TASK run on an O vacancy with added NH near the interface of orthorhombic HfO2(100) on amorphous SiO2, 0.3 Å into the orthorhombic HfO2 from interface 1 (remark: one site in one model; a metastable level in HSE06; a nearby site is lower; a lower state of another sort isn't counted; includes a wider rearrangement of the stack; its depth differs with its charge; the same calculation in HSE06 missed its lab check) finished: defect charge transition energy (+2/+1) above the valence band edge of orthorhombic HfO2 = 0.80 eV